V4N3 (I4/mmm), (100) surface, 8.1 Å film | HSE06 | computed band gap: 0.00 eV
Ti₃VCN₃ (No. 160), P atom occupying a N lattice site (site 2 of 3), 1 of 12 replaced | r2SCAN | density of states within about 0.4 eV of the Fermi level: 0.391 states/eV per atom
(010) HfZr₂TiN₄ surface (No. 12), slab thickness = 4.7 Å | PBEsol | work function: 3.30 eV
Ru₂PtAl₃ (No. 65), Cd atom occupying an Al lattice site (14-fold site), 1 of 12 replaced | WC (remark: doubtful: it includes the strain energy of another functional's geometry) | substitution energy: 2.66 eV
Nb2WGe6 (C222) | PET-OMAD-S (machine-learned potential) | elastic Debye temperature: 439.2 K
Sc₃Si₅ (No. 1), neutral Sc vacancy (10-fold site), 32-atom simulation cell | HSE06 | density of states within about 0.4 eV of the Fermi level: 0.280 states/eV per atom
(110) TiVCrMn surface (No. 216), slab thickness = 4.1 Å | LDA | density of states within about 0.2 eV of the Fermi level: 1.499 states/eV per atom
Sr₄HfTiO₈ (No. 65) | PBEsol | formation energy: -3.22 eV per atom
ZnTa₂SO₅ (No. 6), long dopant–dopant distance | r2SCAN+SOC | interaction energy of the pair (negative for attraction): -0.312 eV
HfWO₄ (No. 65) | r2SCAN | density of states within about 0.2 eV of the Fermi level: 0.737 states/eV per atom
cubic WSnO₄, Al atom occupying a Sn lattice site, 1 of 4 replaced | r2SCAN | lattice constant a: 7.321 Å | mean distance from the doped site to its 3 nearest neighbours: 1.811 Å | change in volume per atom: -1.109 %
Ti₄TaNbP₂ (No. 38) | r2SCAN | transverse speed of sound in a polycrystal: 3.645 km/s | elastic Debye temperature: 484.6 K
Sc₂Zn₃Si (No. 69), neutral Si vacancy, 36-atom simulation cell | HISS | density of states within about 0.4 eV of the Fermi level: 0.426 states/eV per atom
RhNiCu₂ (No. 119), Ir atom occupying a Rh lattice site, 1 of 8 replaced | r2SCAN | density of states within about 0.4 eV of the Fermi level: 0.819 states/eV per atom | spin polarisation near the Fermi level: -44.41 % | net spin moment of the cell: 11.46 μB | largest spin moment on one atom: 0.824 μB
RbNaCuP (P21/m) | PBEsol | shear modulus (Hill average): 11.15 GPa | Young's modulus (Hill average): 28.07 GPa | highest zone-centre vibration of the computed cell: 365.5 cm⁻¹ | Poisson's ratio (Hill average): 0.259 | longitudinal speed of sound in a polycrystal: 3.210 km/s | transverse speed of sound in a polycrystal: 1.830 km/s
(010) double perovskite Sr₂CeIrO₆ surface, slab thickness = 11.7 Å | PBEsol | magnetic moment: 0.09 μB per atom
CaNbB4 (P6/mmm), (11-20) surface, 6.2 Å film | SOGGA (remark: doubtful: it includes the strain energy of another functional's geometry) | surface energy: 3.00 J/m²
CaPd₂GeSi (No. 129), neutral Si vacancy, relative to the pure elements, supercell of 40 atoms | SG4 (remark: doubtful: it includes the strain energy of another functional's geometry) | formation energy: 2.24 eV
Nb₆WPt (No. 139) | r2SCAN | computed band gap: 0.00 eV
Zr₂PtS₆ (No. 164), vanadium atom occupying a Pt lattice site, 1 of 4 replaced | PBE0 (remark: doubtful) | computed widest gap near the Fermi level: 0.957 eV
(100) tetragonal silver tantalate surface, slab thickness = 5.5 Å | PBEsol | surface energy: 0.88 J/m²
TiV2Sn (P42/mmc), Nb substituting for Ti, 25% Nb | PBEsol (remark: doubtful: the cells may differ in a second way, such as a distortion that only some of them made, so their differences needn't come from the stated change) | density of states within about 0.4 eV of the Fermi level: 1.313 states/eV per atom
Ir2Rh2Zn2AlIn (P-42m) | r2SCAN | bulk modulus: 209 GPa
PbCd₃S₄ (No. 6), As atom occupying a S lattice site (next to 3 Cd), 1 of 16 replaced | SCAN+rVV10 | net spin moment of the cell: 1 μB | largest spin moment on one atom: 0.202 μB
Au₃Cu₂Zn₃ (No. 189) | PBEsol | density of states within about 0.2 eV of the Fermi level: 0.276 states/eV per atom
Pt₂PdNi₉ (No. 123), neutral Ni vacancy (site 3 of 4), 48-atom simulation cell | r2SCAN | mean outward shift of the defect site's first shell of neighbours: -0.022 Å | largest shift of a host atom: 0.037 Å
(10-10) Y₃Sb₂S surface (No. 164), slab thickness = 14.4 Å | r2SCAN | surface energy: 1.39 J/m²
TiP₂S₆ (No. 146), freestanding sheet, 1-layer slab | HSE06+D3 | cleavage energy: 0.20 J/m²
YHf5N6 (C2/m), (010) surface, 4.8 Å film | vdW-DF-cx (remark: doubtful: it includes the strain energy of another functional's geometry) | surface energy: 3.66 J/m²
(100) CaZn₂GaAl surface (No. 44), slab thickness = 10.2 Å | HSE06 (remark: doubtful: it includes the strain energy of another functional's geometry) | surface energy: 1.07 J/m²
rubidium calcium hydride (RbCaH₃) (No. 221), Y atom occupying a Ca lattice site, 1 of 8 replaced | r2SCAN | computed widest gap near the Fermi level: 3.441 eV | computed gap between filled and empty levels: 0.000 eV
In₃PAs₂ (No. 6), Fe atom occupying an In lattice site (site 3 of 6), 16.7% Fe-doped | PBEsol+U (remark: doubtful: the moment doesn't fit the electron count, so bands are partly filled on this k-mesh) | net spin moment of the cell: 3.833 μB | largest spin moment on one atom: 3.625 μB